## FeCoW2O8 (P2), +2% biaxial strain in the (001) plane
GGA-PBE results
cell volume per atom: 11.5 Å3/atom

## Sc2In3GaN6 (P4mm), uniaxial [001] strain of +2.4%
PET-OMAD-S (machine-learned potential) results
cell volume per atom: 11.8 Å3/atom